{"formula": "OH on GaN(101̄0) with NH₂ on all top Ga sites and H on all top N sites, one per site", "case": "coverage 1.01 per nm², reacted: its O on 1 Ga, H2N came loose from the slab, and in the surface 1 Ga-N bond opened", "xc": "HSE06-D3//r2SCAN+rVV10", "remark": "not checked against measurements; other products may be lower", "energy of reactive adsorption from the gas phase, negative for exothermic adsorption [eV]": -1.21}
{"formula": "adsorbed B₂H₆ on the hydroxylated (001) surface of monoclinic HfO₂, with 7.6 bridging OH groups per nm²", "case": "coverage 0.95 per nm², reacted: 1 of its B on 1 O, 1 of its H on 1 Hf, rearranged, and in the adsorbate 1 B-H bond opened", "xc": "RPBE-D3//r2SCAN+rVV10", "remark": "not checked against measurements; other products may be lower", "energy of reactive adsorption from the gas phase, negative for exothermic adsorption [eV]": -0.79}
{"formula": "RuO4 adsorbed on Ge(100)-(2×1), with one H on each dimer atom", "case": "coverage 0.78 per nm², reacted: split into GeRuO3H (with GeH from the surface, on Ge) and O (on Ge), 1 Ru-O bond opened", "xc": "RPBE-D3//r2SCAN+rVV10", "remark": "not checked against measurements; other products may be lower", "energy of reactive adsorption from the gas phase, negative for exothermic adsorption [eV]": -2.92}
{"formula": "SiMe4 adsorbed on bare rutile SnO2(110)", "case": "coverage 0.78 per nm², reacted: split into SiC3H9 (on O) and CH3O (with O from the surface, unbound), 1 Si-C bond opened", "xc": "RPBE-D3//r2SCAN+rVV10", "remark": "not checked against measurements; electrons probably enter the slab's conduction band, so it's sensitive to the cell and method; depends on the slab's thickness; other products may be lower", "energy of reactive adsorption from the gas phase, negative for exothermic adsorption [eV]": -0.81}
{"formula": "acetylacetone (enol) adsorbed on AlN(10-10), with one NH2 on each top Al and one H on each top N", "case": "coverage 1.08 per nm², reacted: split into C5H7O2 (unbound) and H (on N), 1 O-H bond opened", "xc": "r2SCAN+rVV10", "remark": "not checked against measurements; other products may be lower", "energy of reactive adsorption from the gas phase, negative for exothermic adsorption [eV]": -1.22}
{"formula": "SF6 adsorbed on bare In0.5Ga0.5As(110)", "case": "coverage 0.69 per nm², reacted: split into SF3 (unbound), F (on In), F (on As) and F (on Ga), 3 S-F bonds opened", "xc": "r2SCAN+rVV10", "remark": "this method missed its lab check; the alloy is an ordered stand-in; other products may be lower", "energy of reactive adsorption from the gas phase, negative for exothermic adsorption [eV]": -2.39}
{"formula": "SiHMe3 adsorbed on bare β-Si3N4(0001)", "case": "coverage 0.67 per nm², reacted: split into SiC2H7 (on N and Si) and CH3 (on Si), 1 Si-C bond opened", "xc": "r2SCAN+rVV10", "remark": "not checked against measurements; the surface is metastable, as it has a lower form; other products may be lower", "energy of reactive adsorption from the gas phase, negative for exothermic adsorption [eV]": -4.33}
{"formula": "acetic acid adsorbed on bare α-Al2O3(1-102)", "case": "coverage 0.82 per nm², reacted: split into C2H3O2 (on Al) and H (on O), 1 O-H bond opened", "xc": "ωB97M-V//r2SCAN+rVV10", "remark": "other products may be lower", "energy of reactive adsorption from the gas phase, negative for exothermic adsorption [eV]": -3.15}
{"formula": "WCl₅/fluorinated β-Ga₂O₃(010) (F_t 2.9 nm⁻², F_br 8.7 nm⁻²)", "case": "coverage 0.73 per nm², reacted: split into WCl4 (on F and Ga) and Cl (on Ga), 1 W-Cl bond opened", "xc": "rev-vdW-DF2//r2SCAN+rVV10", "remark": "not checked against measurements; the surface is metastable, as it has a lower form; other products may be lower", "energy of reactive adsorption from the gas phase, negative for exothermic adsorption [eV]": -2.09}
{"formula": "CF₂ adsorbate on a GaAs(100)-(2×2) slab ending in As dimers that each hold one H atom", "case": "coverage 0.78 per nm², reacted: its C on 2 As, inserted into a surface bond, and in the surface 1 As-As bond opened", "xc": "r2SCAN+rVV10", "remark": "not checked against measurements; other products may be lower", "energy of reactive adsorption from the gas phase, negative for exothermic adsorption [eV]": -1.99}
{"formula": "SF₆ adsorbed on the hydroxylated bixbyite Y₂O₃ (111) surface (3.1 bridging OH nm⁻²)", "case": "coverage 0.52 per nm², reacted: split into SF3 (unbound) and 3 × F (on Y), 3 S-F bonds opened", "xc": "r2SCAN+rVV10", "remark": "not checked against measurements; other products may be lower", "energy of reactive adsorption from the gas phase, negative for exothermic adsorption [eV]": -0.64}
{"formula": "CF2 adsorbed on bare tetragonal SrTiO3(001), TiO2-ended", "case": "coverage 0.83 per nm², reacted: split into CF (on O and Ti) and F (on Sr and Ti), 1 C-F bond opened", "xc": "rev-vdW-DF2//r2SCAN+rVV10", "remark": "not checked against measurements; the real surface's reconstruction is left out; other products may be lower", "energy of reactive adsorption from the gas phase, negative for exothermic adsorption [eV]": -3.35}
{"formula": "CF₂ adsorbate on the (110) face of fluorinated rutile GeO₂, 5.6 terminal F/nm² and 5.6 bridging F/nm²", "case": "coverage 0.93 per nm², reacted: CF3 (with F from the surface, on Ge)", "xc": "HSE06-D3//r2SCAN+rVV10", "remark": "not checked against measurements; depends on the slab's thickness; other products may be lower", "energy of reactive adsorption from the gas phase, negative for exothermic adsorption [eV]": -1.29}
{"formula": "tBuOH adsorbed on bare monoclinic ZrO2(-111)", "case": "coverage 0.75 per nm², reacted: split into C4H9O (on Zr) and H (on O), 1 O-H bond opened", "xc": "RPBE-D3//r2SCAN+rVV10", "remark": "other products may be lower", "energy of reactive adsorption from the gas phase, negative for exothermic adsorption [eV]": -1.39}
{"formula": "Si(OEt)4 adsorbed on bare Ta(110)", "case": "coverage 0.81 per nm², reacted: split into SiC6H15O3 (on Ta) and C2H5O (on Ta), 1 Si-O bond opened", "xc": "vdW-DF2", "remark": "the same calculation in r2SCAN+rVV10 missed its lab check; other products may be lower", "energy of reactive adsorption from the gas phase, negative for exothermic adsorption [eV]": -2.83}
{"formula": "adsorbed NF₃ on bare Cu(100)", "case": "coverage 0.99 per nm², reacted: split into NF (on Cu) and 2 × F (on Cu), 2 F-N bonds opened", "xc": "rev-vdW-DF2", "remark": "the same calculation in r2SCAN+rVV10 missed its lab check; other products may be lower", "energy of reactive adsorption from the gas phase, negative for exothermic adsorption [eV]": -4.95}
{"formula": "adsorbed C₂H₄ on bare Ti(0001)", "case": "coverage 0.84 per nm², reacted: split into C2H2 (on Ti) and 2 × H (on Ti), 2 C-H bonds opened", "xc": "vdW-DF2", "remark": "the same calculation in r2SCAN+rVV10 missed its lab check; other products may be lower", "energy of reactive adsorption from the gas phase, negative for exothermic adsorption [eV]": -3.33}
{"formula": "GaEt3 adsorbed on chlorinated rutile TiO2(110), with 2.6 terminal Cl and 2.6 bridging Cl per nm²", "case": "coverage 0.87 per nm², reacted: split into GaC4H10 (on Cl) and C2H5 (on O), 1 Ga-C bond opened", "xc": "r2SCAN+rVV10", "remark": "not checked against measurements; depends on the slab's thickness; other products may be lower", "energy of reactive adsorption from the gas phase, negative for exothermic adsorption [eV]": -1.67}
{"formula": "EtOH adsorbed on bare 4H-SiC(11-20)", "case": "coverage 0.93 per nm², reacted: split into C2H5O (on Si) and H (on C), 1 O-H bond opened", "xc": "rev-vdW-DF2//r2SCAN+rVV10", "remark": "the same calculation in r2SCAN+rVV10 missed its lab check; other products may be lower", "energy of reactive adsorption from the gas phase, negative for exothermic adsorption [eV]": -3.36}
{"formula": "F2 adsorbed on hydroxylated bixbyite In2O3(111), with 3.4 bridging OH per nm²", "case": "coverage 0.56 per nm², reacted: split into 2 × F (on In), 1 F-F bond opened", "xc": "RPBE-D3//r2SCAN+rVV10", "remark": "not checked against measurements; other products may be lower", "energy of reactive adsorption from the gas phase, negative for exothermic adsorption [eV]": -3.09}
{"formula": "RuO₄ adsorbed on Si₀.₅Ge₀.₅(100) terminated by OH at every dimer Si and H at every dimer Ge, on alternating sides of the row", "case": "coverage 0.82 per nm², reacted: split into RuO2 (on Ge and Si), O (on Si) and O (on Ge and Si), 2 Ru-O bonds opened", "xc": "HSE06-D3//r2SCAN+rVV10", "remark": "not checked against measurements; one random arrangement of the alloy; other products may be lower", "energy of reactive adsorption from the gas phase, negative for exothermic adsorption [eV]": -8.12}
{"formula": "SiH₂Cl₂ on hydroxylated MgO(111) bearing 13.1 bridging OH groups per nm²", "case": "coverage 1.09 per nm², reacted: split into SiH2 (on O) and 2 × Cl (unbound), 2 Si-Cl bonds opened", "xc": "rev-vdW-DF2//r2SCAN+rVV10", "remark": "not checked against measurements; other products may be lower", "energy of reactive adsorption from the gas phase, negative for exothermic adsorption [eV]": -0.95}
{"formula": "ClF₃ adsorbed on H-terminated Si(110), with one H on each top Si atom", "case": "coverage 0.80 per nm², reacted: split into Cl (on Si) and 3 × F (on Si), 3 Cl-F bonds opened", "xc": "ωB97M-V//r2SCAN+rVV10", "remark": "not checked against measurements; other products may be lower", "energy of reactive adsorption from the gas phase, negative for exothermic adsorption [eV]": -11.64}
{"formula": "(CH3)3SiCl* on an otherwise adsorbate-free Ni(100) facet", "case": "coverage 1.04 per nm², reacted: split into SiC3H9 (on Ni) and Cl (on Ni), 1 Si-Cl bond opened", "xc": "rev-vdW-DF2", "remark": "the same calculation in r2SCAN+rVV10 missed its lab check; other products may be lower", "energy of reactive adsorption from the gas phase, negative for exothermic adsorption [eV]": -1.61}